RPBE run on Mn at the Σ27 (115)[1-10] symmetric tilt grain boundary in fcc Cu, one solute atom per 1.00 nm² (remark: the same calculation in r2SCAN missed its lab check) finished: lowest segregation energy, referenced to a substitutional site in bulk Cu (negative values favour segregation) = -0.19 eV